| compound | symmetry | theory | remark | mixing enthalpy with respect to R-3 Sn2O3 and R-3 Ge2O3 [meV atom⁻¹] |
|---|---|---|---|---|
| rhombohedral Sn3GeO6 | #146 | HSE06 | doubtful: it includes the strain energy of another functional's geometry | 45.70 |